{"compound": "La4Al2O9", "space_group": "P21/c", "system": "interstitial La, in the growth that favours it most", "method": "r2SCAN with HSE06 band edges", "E_f(q = +3, EF = E_VBM) [eV]": -9.34, "E_f(q = +2, EF = E_VBM) [eV]": -5.18, "E_f(q = +1, EF = E_VBM) [eV]": -0.54, "E_f(q = 0, EF = E_VBM) [eV]": 4.54, "E_f(q = -1, EF = E_VBM) [eV]": 9.91}
{"compound": "CaMgGe", "space_group": "Pnma", "system": "As on Ge's site, in the growth that favours it most", "method": "r2SCAN with HSE06 band edges", "remark": "further charges may be stable", "E_f(q = +1, EF = E_VBM) [eV]": 0.15, "E_f(q = 0, EF = E_VBM) [eV]": 0.43}
{"compound": "magnesium scandium sulfide", "space_group": "Fd3̄m, no. 227", "system": "Li incorporated on the Mg sublattice (Li(Mg)), at the defect's most favorable μ limit", "method": "r2SCAN with HSE06 band edges", "E_f(q = -1, EF = E_VBM) [eV]": 1.53}
{"compound": "Ba₃Al(BO₃)₃", "space_group": "R3̄, no. 148", "system": "Si incorporated on the Al sublattice (Si(Al)), 3b position, fractional coordinates 0, 0, 0.5, optimal growth conditions for forming the defect", "method": "r2SCAN with HSE06 band edges", "E_f(q = +1, EF = E_VBM) [eV]": -2.15, "E_f(q = -1, EF = E_VBM) [eV]": 8.92}
{"compound": "Ag₂MgSiTe₄", "space_group": "I4̄2m, no. 121", "system": "Mg on the Si site (Mg(Si)), at the defect's most favorable μ limit", "method": "r2SCAN+rVV10 with HSE06 band edges", "E_f(q = 0, EF = E_VBM) [eV]": 1.66, "E_f(q = -1, EF = E_VBM) [eV]": 1.84, "E_f(q = -2, EF = E_VBM) [eV]": 2.35}
{"compound": "ilmenite-type zinc metastannate", "space_group": "R3̄, no. 148", "system": "vacancy on the O sublattice (V(O)), at the defect's most favorable μ limit", "method": "r2SCAN with HSE06 band edges", "remark": "further charges may be stable", "E_f(q = +2, EF = E_VBM) [eV]": -3.68, "E_f(q = +1, EF = E_VBM) [eV]": -1.18, "E_f(q = 0, EF = E_VBM) [eV]": 1.37}
{"compound": "Zn₃Se₂S", "space_group": "Cc, no. 9", "system": "Li incorporated on the Zn sublattice (Li(Zn)), Wyck. 4a, frac. coords. 0 0.08 0, most defect-favoring growth limit", "method": "r2SCAN with HSE06 band edges", "E_f(q = +1, EF = E_VBM) [eV]": 1.95, "E_f(q = 0, EF = E_VBM) [eV]": 1.17, "E_f(q = -1, EF = E_VBM) [eV]": 1.26}
{"compound": "GaGeTe", "space_group": "R-3m", "system": "N on Te's site, in the growth that favours it most", "method": "r2SCAN+rVV10 with HSE06 band edges", "E_f(q = 0, EF = E_VBM) [eV]": 1.97, "E_f(q = -1, EF = E_VBM) [eV]": 1.99}
{"compound": "MgGe₂O₅", "space_group": "P1̄, no. 2", "system": "Mg on the Ge site (Mg(Ge)), 1b position, fractional coordinates 0, 0, 0.5, optimal growth conditions for forming the defect", "method": "r2SCAN with HSE06 band edges", "E_f(q = +1, EF = E_VBM) [eV]": 3.60, "E_f(q = -1, EF = E_VBM) [eV]": 4.94, "E_f(q = -2, EF = E_VBM) [eV]": 6.58}
{"compound": "chalcopyrite cadmium tin phosphide", "system": "Fe incorporated on the Sn sublattice (Fe(Sn)), at the defect's most favorable μ limit", "method": "r2SCAN+rVV10 with HSE06 band edges", "E_f(q = +2, EF = E_VBM) [eV]": 2.54, "E_f(q = +1, EF = E_VBM) [eV]": 2.19, "E_f(q = 0, EF = E_VBM) [eV]": 2.34, "E_f(q = -1, EF = E_VBM) [eV]": 2.52, "E_f(q = -2, EF = E_VBM) [eV]": 3.77, "E_f(q = -3, EF = E_VBM) [eV]": 5.84}
{"compound": "Be2C", "space_group": "Fm-3m", "system": "P on C's site, in the growth that favours it most", "method": "r2SCAN with HSE06 band edges", "E_f(q = +1, EF = E_VBM) [eV]": 1.75, "E_f(q = 0, EF = E_VBM) [eV]": 3.65}
{"compound": "AgIn₂AsS₂", "space_group": "I4̄m2, no. 119", "system": "Mn incorporated on the In sublattice (Mn(In)), at the defect's most favorable μ limit", "method": "r2SCAN+rVV10 with HSE06 band edges", "E_f(q = -1, EF = E_VBM) [eV]": 1.45}